First-principles data

Crystal; Space group; Method; Calculated energy gap [eV]
rhombohedral Tl2AgI3; No. 148; PBE; 2.3
trigonal Li2Mg3Te4; No. 164; HSEsol; 1.9
CaHfO3; R3c; PBE0; 7.2
Na2MgH4; I4/mmm; DD-RSH-CAM; 6.1
orthorhombic YAu6In; No. 25; PBE; 0.0
TlAgTe; Pnma; HSE06; 1.1
NaGd2ScS5; Cmcm; PBE; 0.8
orthorhombic TeSCl8; No. 42; r2SCAN+D4; 2.4